At the HSE06 ΔSCF on r²SCAN+rVV10 geometries level, an N atom (in H3N2; bonded to 2 H and N, and to Ge of the surface) of the adsorbed product of the step N2H4 → NHNH2* + H* (N2H4 dissociates at a bond to H) on adsorbate-free Ge(100) with buckled Ge-Ge dimers in a p(2×2) arrangement (surface coverage 0.78 nm⁻²) (remark: the product may have lower forms) shows a N 1s core ionization energy (relative to the vacuum level of the surface with no adsorbate, calibrated using one experimental peak) of 406.06 eV.
According to r²SCAN ΔSCF on r²SCAN+rVV10 geometries, an N atom (bonded to 2 C and Si) of intact adsorbed SiH2(NEt2)2 on clean (111) surface of copper (surface coverage 0.67 nm⁻²) (remark: its lab check passed, but had no case like this) has a N 1s binding energy (referenced to the Fermi level, calibrated to one measured line) of 398.30 eV.
At the PBEsol ΔSCF on HSE06 geometries level, an added N atom (bonded to 1 H at 1.02 Å, 1 Zn at 1.96 Å and 2 Hf at 2.12 to 2.19 Å; at the interface) at an O vacancy with added NH (charge 0; 0.1 Å into the amorphous In3GaZn2O8 from the interface) in a stack of non-crystalline HfO2 layer over a non-crystalline In3GaZn2O8 underlayer (remark: atoms' shifts narrowly missed their lab check; one small model of the interface; a lower structure may be missing) shows a core-level N 1s binding energy (on a scale that puts the mean O 1s line of the amorphous HfO2 at 531 eV, calibrated to one measured line of each element) of 397.36 eV.
At the PBEsol ΔSCF on r²SCAN geometries level, an N atom (bonded to 6 Ti at 2.05 to 2.11 Å; 3.0 Å from the defect's centre; 1.1 Å into the electrode from the electrode's outer plane that the polarization points towards) at F on N's site (1.0 Å into the electrode from the electrode's outer plane that the polarization points towards) in a stack of TiN(111)/o-Hf0.5Zr0.5O2/TiN(111) capacitor with 5.6 excess O atoms/nm² (remark: atoms' shifts narrowly missed their lab check; one small model of the interface; the oxide has a head-to-head domain wall) shows a N 1s BE (vs. E_F, calibrated to one measured line) of 398.03 eV, a ΔE_B(N 1s) relative to the electrode-interior average without the defect of 0.80 eV, a nitrogen 1s chemical shift excluding final-state screening, referred to the average photoemission line inside the electrode when the defect is not present of 0.61 eV and a N 1s CLS, final-state part (ref. electrode interior mean, no defect) of 0.19 eV.
According to PBEsol ΔSCF on r²SCAN+rVV10 geometries, an N atom (bonded to 2 C and Si, and to Si of the surface; one of 2 alike) of intact adsorbed SiH(NMe2)3 on bare β-Si3N4(0001) (coverage 0.67 per nm²) (remark: its lab check passed, but had no case like this; the surface is metastable, as it has a lower form; at best metastable, as a reacted form is lower) has a N 1s core ionization energy (relative to the vacuum level of the surface with no adsorbate, calibrated using one experimental peak) of 405.92 eV and a XPS chemical shift of N 1s from the substrate component of 3.10 eV.
At the HSE06 ΔSCF level, an added N atom (bonded to 1 H at 1.00 Å, 1 Ga at 1.88 Å, 1 Al at 1.90 Å and 1 Zn at 1.95 Å; 0.4 Å into the amorphous Al2O3 from the interface) at an O vacancy with added NH (charge 0; at the interface) in a stack of non-crystalline Al2O3 layer over a non-crystalline InGaZn4O7 underlayer (remark: atoms' shifts narrowly missed their lab check; one small model of the interface; includes a wider rearrangement of the stack; atoms move off their sites) shows a core-level N 1s binding energy (on a scale that puts the mean O 1s line of the amorphous Al2O3 at 531 eV, calibrated to one measured line of each element) of 397.51 eV.
At the r²SCAN ΔSCF on r²SCAN+rVV10 geometries level, a surface N atom (bonded to H and 2 Hf, and to Mo of the adsorbate; 0.1 Å above the adsorbate-free surface's top heavy atom) beside the adsorbed product of the step N-H* + MoO2Cl2 → N-MoO2Cl* + HCl on aminated monoclinic HfO2(001), with 3.8 bridging NH2 and 3.8 bridging OH per nm² (coverage 0.95 per nm²) (remark: its lab check passed, but had no case like this; the surface is metastable, as it has a lower form; the product may have lower forms) shows a N 1s core ionization energy (relative to the vacuum level of the surface with no adsorbate, calibrated using one experimental peak) of 401.62 eV.
At the r²SCAN ΔSCF on r²SCAN+rVV10 geometries level, an N atom (in C4H13N2Si; bonded to 2 C and Si) of the adsorbed product of the step O-H* + SiH(NMe2)3 → O-SiH(NMe2)2* + HNMe2 on hydroxylated (0001) surface of α-Al2O3 with OH coverages of 5.1 nm⁻² (terminal) and 5.1 nm⁻² (bridging) (surface coverage 0.73 nm⁻²) (remark: its lab check passed, but had no case like this; the product may have lower forms) shows a N 1s core ionization energy (relative to the vacuum level of the surface with no adsorbate, calibrated using one experimental peak) of 403.89 eV.
At the PBEsol ΔSCF on r²SCAN+rVV10 geometries level, an N atom (bonded to 3 F, and to Co of the surface) of intact adsorbed NF3 on clean (0001) surface of cobalt (surface coverage 1.19 nm⁻²) (remark: its lab check passed, but had no case like this; at best metastable, as a reacted form is lower) shows a N 1s binding energy (referenced to the Fermi level, calibrated to one measured line) of 404.64 eV.
According to RPBE ΔSCF on r²SCAN+rVV10 geometries, a surface N atom (bonded to 5 Ti, and to Si of the adsorbate; 0.1 Å above the adsorbate-free surface's top heavy atom) beside the adsorbed product of the step SiH3(NSi2H6) → SiH3* + NSi2H6* on bare TiN (100) substrate (surface coverage 0.86 nm⁻²) (remark: its lab check passed, but had no case like this; the program warned about the relaxation's electronic state; the product may have lower forms) has a N 1s binding energy (referenced to the Fermi level, calibrated to one measured line) of 397.62 eV and a XPS chemical shift of N 1s from the substrate component of 0.40 eV.
According to r²SCAN ΔSCF on r²SCAN+rVV10 geometries, an N atom (in C2H6N; bonded to 2 C, and to Al of the surface) of reacted ZrCp(NMe2)3 (split into C9H17N2Zr (on Al and N) and C2H6N (on Al)) on bare AlN (10-10) substrate (surface coverage 0.59 nm⁻²) (remark: its lab check passed, but had no case like this; other products may be lower) has a N 1s core ionization energy (relative to the vacuum level of the surface with no adsorbate, calibrated using one experimental peak) of 402.34 eV, a XPS chemical shift of N 1s from the substrate component of 1.23 eV, an initial-state term of ΔE_B(N 1s) relative to the substrate line of 0.51 eV and a final-state relaxation term in BE(N 1s) − BE(substrate N 1s) of 0.72 eV.
According to HSE06 ΔSCF on r²SCAN+rVV10 geometries, an N atom (in C6H16HfN2; bonded to 2 C and Hf, and to Zr of the surface) of the adsorbed product of the step O-H* + O-Hf(NEtMe)3* → (O)2Hf(NEtMe)2* + HNEtMe (earlier: Hf(NEtMe)4 binds at O-H and loses NEtMe as HNEtMe) on hydroxylated m-ZrO2(-111) slab with 4.5 bridge-bonded OH per nm² of surface (surface coverage 0.75 nm⁻²) (remark: its lab check passed, but had no case like this; the product may have lower forms) has a N 1s core ionization energy (relative to the vacuum level of the surface with no adsorbate, calibrated using one experimental peak) of 402.53 eV.